| formula | case | theory | remark | log10 of the rate constant in s⁻¹ (200 °C) | log10 of the rate constant in s⁻¹ (300 °C) | log10 of the rate constant in s⁻¹ (400 °C) |
|---|---|---|---|---|---|---|
| outward O diffusion at Ru(101̄1) | O coverage 15.1 atoms/nm² (10 per cell), most weakly bound atom moving from its most stable subsurface site (depth ≤ 2.15 Å) to its most stable surface site, the rest staying adsorbed | BEEF-vdW + harmonic transition-state theory on rescaled rev-vdW-DF2 geometries and vibrations | not checked against measurements; a lower route may have been missed; the highest saddle may be that of a move along the surface | 0.5 | 2.7 | 4.3 |